Computed values

1. wurtzite GaN (P63mc), As on N's site next to Ca on Ga's site, charge 0, spin 1/2, about C3v symmetry, nucleus: Ga with 3 N at 1.91 to 1.95 Å and 1 As at 2.28 Å, 2.28 Å from the atom with the most spin, mean of 3 alike: hybrid DFT (HSE06) (remark: the isotropic part lacks core polarization) isotropic hyperfine parameter a(⁶⁹Ga) -51.7 MHz, ⁶⁹Ga anisotropic hyperfine parameter b (A∥ = a + 2b) 2.56 MHz